Calculated properties

Calculations on half-Heusler ScAuSn (F-43m) with DFT (r2SCAN) yield a magnetization M of 0.0 μB per atom.
With DFT (r2SCAN), we obtain for TiNb2 (C2/m, monoclinic) a formation enthalpy of 0.1 eV per atom.
Calculations on Gd3Te4 (C2/m) with DFT (r2SCAN) yield a density ρ of 6.81 g/cm^3, an E_compound − E_competing phases of -16 meV/atom, an atomization energy per atom of 4.68 eV per atom and a DOS(E_F) of 0.35 per eV per atom.
With r2SCAN+rVV10, we obtain for BaIn (Cmcm, orthorhombic) an elongation of the equilibrium crystal habit of 1.04, a particle flatness (Wulff model) of 1.234, an area fraction of the dominant facet family in the Wulff shape of 24 %, an average surface energy γ_avg of the Wulff particle of 0.62 J/m^2, a ΔE_f (5 nm particle) of -0.419 eV per atom and a sphericity of the Wulff shape of 0.93.
Calculations on a (0 2 3) slab of Ta3AlC (Cmcm, orthorhombic) with DFT (PBEsol) yield a γ_surf of 3.0 J/m^2.
Calculations on a (2 0 3) slab of HfNb6Mo2 (C2/m, monoclinic) with DFT (r2SCAN) yield a work function of 4.5 eV.
With hybrid DFT (HSE06), we obtain for BaSrPrNbO6 (P-1, triclinic) (remark: 4f levels left out) a computed band gap of 4.6 eV.
Calculations on ordered ZnSe0.5S0.5 (P-4m2, tetragonal) with hybrid DFT (HSE06) yield a computed band gap of 2.8 eV.
With DFT (r2SCAN), we obtain for Co13Ga3 (Amm2) a magnetization M of 1.3 μB per atom.
With DFT (r2SCAN), we obtain for the (130) surface of ThAl4C4 (I4/m) a γ_surf of 1.5 J/m^2.
With DFT (r2SCAN), we obtain for CeCo3B2 (P6/mmm, hexagonal) a B_0 of 203 GPa.
Calculations on LiTiIrAl (F-43m, cubic) with DFT (r2SCAN) yield a density ρ of 8.11 g/cm^3, an E_compound − E_competing phases of -59 meV/atom, an atomization energy per atom of 5.03 eV per atom and a DOS(E_F) of 0.80 per eV per atom.
Calculations on ZrMnGe (P-62m, hexagonal) with DFT (r2SCAN) yield a formation enthalpy of -0.7 eV per atom.
Calculations on Rh2MnSb (I4/mmm) with r2SCAN, from the Fermi surface yield a mean plasma frequency of 5.45 eV.
Calculations on Hf7Sn8OsF48 (I4/mmm) with r2SCAN0 yield a density ρ of 4.11 g/cm^3 and an E_compound − E_competing phases of 137 meV/atom.
When BaZrO3 (Pm-3m) is measured, the formation enthalpy is -423.2 kcal/mol (298 K). With DFT (r2SCAN), we obtain for cubic BZO a formation enthalpy of -3.6 eV per atom.